Y4Ir2Pd (No. 166), (10-11) facet, 12.3 Å film
functional: HSE06
density of states within about 0.2 eV of the Fermi level: 0.567 states/eV per atom

Nb6RuAu (No. 200), Li dopant on an Au site, 1 in 4
functional: r2SCAN
density of states within about 0.4 eV of the Fermi level: 0.750 states/eV per atom

FePdP (No. 129), (1 0 0) facet, 5.4 Å film
functional: MGGAC
work function: 4.92 eV

PbSnSSe (No. 8), P dopant on a S site (site 1 of 2), 1 in 9
functional: r2SCAN
mean distance from the doped site to its 6 nearest neighbours: 2.893 Å

Ba3Zr2TaO9 (No. 164)
functional: r2SCAN
lattice constant a: 5.893 Å
lattice constant c: 7.218 Å

TaPt2, (001) film, about 8 Å thick ({11-20} on the underlying hexagonal axes), with Al for the outermost Ta
functional: r2SCAN
work function: 4.58 eV

YCo2P2 (P4/nmm), Zn substituting for Co (4-fold site), 1 in 16
functional: HSE06
remark: doubtful: it includes the strain energy of another functional's geometry
substitution energy: -0.19 eV

wurtzite gallium nitride (No. 186), Cl dopant on a N site, 5.56% Cl
functional: HSE06
remark: doubtful
net spin moment of the cell: 0.250 μB
largest spin moment on one atom: 0.017 μB